| compound | system | theory | remark | infrared intensity lost (per cell, as that of one line of the same height) [km/mol] |
|---|---|---|---|---|
| α-cristobalite SiO2(101) with 4.9 single silanols per nm² | loss peak (mostly the bend of OH bonded to Hf and Si) in the infrared difference spectrum (after less before, reacting groups only, field normal to the surface, 20 cm-1 line width) of the step O-HfCl3* + MeNH2 → O-HfCl2(NHMe)* + HCl (earlier: HfCl4 binds at O-H and loses Cl as HCl), 1.6 nm² cell | r2SCAN+rVV10 | not checked against measurements; the product may have lower forms | 130 |